Computed values

Q: What does PBEsol give for SiO2: α-quartz with 1 F, 2 Ge and 2 O added, and 2 Si removed, in charge state −1, structure 0da244?
A: The energy from the start is -1.35 eV.

Q: What does r2SCAN give for Si: silicon with 1 C, 2 N and 1 H added, and 1 Si removed, in charge state +1, structure 1f3f2a?
A: The energy from the start is -0.68 eV.

Q: What does PBEsol give for HfO2: monoclinic HfO2 with 1 Ti added, and 1 Hf and 1 O removed, structure aee370?
A: The energy from the start is -0.55 eV.

Task: estimate the PBEsol result for TiN: the TiN(001) surface with 1 O, 1 Si, 2 Ti and 2 H added, and 1 N removed, structure 20088e.
Answer: energy from the start -1.45 eV

Q: What does PBEsol give for CdTe: CdTe with 1 As and 3 Se added, and 3 Te removed, in charge state +1, structure 92e316?
A: The energy from the start is -0.08 eV.

Q: What does PBEsol give for GaAs: GaAs with 1 B and 2 H added, and 1 Ga removed, in charge state −2, structure c2825b?
A: The energy from the start is 0.23 eV.

Q: What does PBEsol give for Cu: the Cu(111) surface with 3 O and 3 H added, structure b06fcf?
A: The energy from the start is -3.65 eV.

Task: estimate the PBEsol result for SiC: 4H-SiC with 1 C and 1 N added, and 2 Si removed, structure bb7d85.
Answer: energy from the start -7.39 eV

Task: estimate the PBEsol result for GaN: the GaN(10−10) surface with 2 Cl and 1 H added, structure 1e4ebe.
Answer: energy from the start 0.00 eV

Task: estimate the PBEsol result for MoS2: monolayer MoS2 with 1 Mo, 1 O and 2 H added, structure feacf2.
Answer: energy from the start -0.21 eV

Q: What does r2SCAN give for InP: the InP(110) surface with 2 O and 2 H added, and 3 In removed, structure 8d0389?
A: The energy from the start is -0.26 eV.

Task: estimate the r2SCAN result for Al2O3: α-Al2O3 with 1 C, 2 O and 2 H added, and 1 Al removed, in charge state −1, structure 1027c6.
Answer: energy from the start -2.93 eV

Task: estimate the PBEsol result for ZrO2: monoclinic ZrO2 with 1 Nb added, and 2 O and 1 Zr removed, in charge state +2, structure 4906ee.
Answer: energy from the start -0.13 eV

Task: estimate the PBEsol result for Ge: the Ge(001) surface with 1 O, 2 P and 2 H added, structure 4b2bb1.
Answer: energy from the start -0.45 eV